{"compound": "trigonal intermetallic Li₂Ca₃Al", "space_group": "P3̄m1", "method": "r2SCAN", "mean atomic volume [Å³/atom]": 28.9}
{"compound": "Y5AlSi5", "space_group": "Cmcm", "method": "r2SCAN", "nearest-neighbour spacing d(Si–Si) [angstrom]": 2.44, "NN Al–Si separation [angstrom]": 2.67, "NN Y–Si separation [angstrom]": 2.94}
{"compound": "TiWGe", "space_group": "Pnma", "method": "r2SCAN", "mean atomic volume [Å³/atom]": 15.8}
{"compound": "tetragonal strontium calcium silver nitride (Sr₂CaAgN)", "space_group": "P4/mmm", "method": "r2SCAN+rVV10", "λ at the reflectance dip [nm]": 700, "reflectance at the dip [%]": 16}
{"compound": "orthorhombic Cs₂PoOF₄", "space_group": "Cmcm", "method": "r2SCAN", "E above hull [meV atom⁻¹]": 9, "cohesion energy [eV/atom]": 3.69, "volumetric mass density [g/cm3]": 5.16, "formation energy with SOC [eV/atom]": -2.377}
{"compound": "ScHfRh4Si2", "space_group": "Amm2", "method": "r2SCAN", "g(E_F) [per eV per atom]": 0.39}
{"compound": "Sr2SnSe3F2", "space_group": "Pnma", "method": "r2SCAN", "tin 5s occupation number per atom": 1.2, "tin 5s band centre (filled states only, valence band top at zero) [eV]": -7.74, "tin 5p occupation number per atom": 1.8, "tin 5p band centre (filled states only, valence band top at zero) [eV]": -4.07, "selenium 4p occupation number per atom": 4.8, "selenium 4p band centre (filled states only, valence band top at zero) [eV]": -1.50}
{"compound": "Zr9VO20", "space_group": "P1", "method": "r2SCAN+U", "spin splitting between the valence band edges [eV]": 0.86, "energy of the other spin channel's band edge above the conduction band minimum [eV]": 0.82}